We ran DD-RSH-CAM with spin-orbit coupling on wurtzite MgSe and found that its calculated excess of the least direct gap over the band gap by DD-RSH-CAM is 0.00 eV.
When SrCO3 (P-62m) is calculated with DD-RSH-CAM with spin-orbit coupling, the calculated excess of the least direct gap over the band gap by DD-RSH-CAM is 0.05 eV.
We ran DD-RSH-CAM on S (I222) and found that its calculated excess of the least direct gap over the band gap by DD-RSH-CAM is 0.14 eV.
When Li2Ba2O3 (I4/mmm) is calculated with DD-RSH-CAM with spin-orbit coupling, the calculated excess of the least direct gap over the band gap by DD-RSH-CAM is 0.28 eV.
We ran DD-RSH-CAM with spin-orbit coupling on Ba2Sr2Ca(BO3)3Cl (C2221) and found that its calculated excess of the least direct gap over the band gap by DD-RSH-CAM is 0.09 eV.
When AgGaTe2 (I-42d) is calculated with DD-RSH-CAM with spin-orbit coupling, the calculated excess of the least direct gap over the band gap by DD-RSH-CAM is 0.00 eV.
When KNa2Sb (Fm-3m) is calculated with DD-RSH-CAM with spin-orbit coupling, the calculated excess of the least direct gap over the band gap by DD-RSH-CAM is 0.00 eV.
We ran DD-RSH-CAM on sinhalite (MgAlBO4) and found that its calculated excess of the least direct gap over the band gap by DD-RSH-CAM is 0.07 eV.